At the GGA-PBEsol level, the (010) surface of SrZn2InGa (Imm2) (8.7 Å film) shows a work function φ of 3.69 eV.
According to PET-MAD-S 1.6 (machine-learned potential), Ra2CaSeO6 (#225) has a V/N of 14.3 Å3/atom.
According to r²SCAN, Co2C (#58) has a DOS near EF (about ±0.2 eV) of 0.875 states/eV per atom.
According to GGA-PBEsol, a Ti dopant on a Nb site (Ti_Nb) in Nb6MoRu (#200) (1 in 24) has a DOS near EF (about ±0.4 eV) of 1.005 states/eV per atom.
At the HSE level, the La3Pd(110) surface (#63) (3.7 Å film) shows a calculated Eg of 0.00 eV.
At the r²SCAN level, a neutral Rh monovacancy (V_Rh) in RhSn4 (#12) (30-atom cell) shows a DOS near EF (about ±0.4 eV) of 0.406 states/eV per atom.
According to WC, Y3Au2Ag (#123) has a DOS near EF (about ±0.4 eV) of 0.719 states/eV per atom.
According to r²SCAN, Ba2MgAu (P4/mmm) has a lattice parameter along the a axis of 4.084 Å, a lattice constant c of 8.753 Å, a mass density of 5.642 g cm⁻³, a mean nearest-neighbor separation of 3.545 Å and a min. internuclear distance of 3.461 Å.
At the HSE level, an Au dopant on a Cu site (Au_Cu) in MgCuIn4 (#140) (1 in 4) (remark: doubtful: it includes the strain energy of another functional's geometry) shows a substitutional energy of -0.78 eV.
At the r²SCAN level, Mg2HgSe2Te (Cmc21) shows a Debye temperature from elastic constants of 188.5 K.
According to r²SCAN, a neutral Rb monovacancy (V_Rb) (site 1 of 2) in RbSbS2 (#2) (32-atom cell) has an average outward relaxation of the first-neighbor shell around the defect of 0.035 Å and a max. displacement of host atoms of 0.361 Å.
At the HSE level, Y4Ag2ZnAl (#166) shows a calculated Eg of 0.00 eV.